Computed values

* tetragonal RhCrV (P4/nmm): r²SCAN interband ε2 at 3 eV 28, interband ε2 at 5 eV 11
* cubic In2ScY (Fm-3m): r²SCAN ratio of absorption cross-section to particle volume for a small sphere suspended in water at wavelengths of 400 to 700 nm 14 μm²/μm³, ratio of absorption cross-section to particle volume for a small sphere suspended in water at wavelengths of 700 to 1350 nm 4.2 μm²/μm³
* orthorhombic Ga5CuIr6 (Cmmm): r²SCAN Ga 4p orbital occupancy per atom 2.2, mean energy of the filled gallium 4p states measured from the Fermi level -5.21 eV
* quartz-type BAsO4 (P3121): r²SCAN conduction-band effective mass 0.64 m0